Simulation summary

With PBEsol (partly with r2SCAN force constants) + T-matrix and Boltzmann transport, we obtain for a P dopant on an O site ($\mathrm{P_{O}}$) in rhombohedral IGZO (ZnInGaO$_4$) [#160] (ordered cell, site: O (nearest neighbors 3 Ga, 1 Zn), charge state: -1, defect conc.: 1e20 cm^-3, carrier scattering excluded) (remark: the same calculation in r2SCAN missed its lab check on dopants that give free carriers; the real, disordered material conducts heat much less well) a mean phonon-defect scattering rate from the mass change alone (1.5 THz) of 0.026 ns⁻¹.